Simulation summary

Ca4SiIBr3 (P-43m) by DFT (LDA) => volume 34.9 A^3/atom
Sr2CrReO6 (strontium chromium rhenium oxide) (Fm-3m), +3% equibiaxial strain in (111) by CHGNet 0.3.0 (machine-learned potential) => volume 12.9 A^3/atom
Sr4MoFe3O12 (P4/mmm) by MACE-MPA-0 (machine-learned potential) => volume 12.6 A^3/atom
Au2AgSi (P-6m2), under 0.5 GPa pressure by DFT (LDA) => volume 18.1 A^3/atom